Within DFT (PBE), YNiAl2Si [I4/mmm] is found to have a net magnetic moment μ of 0.00 μB per atom.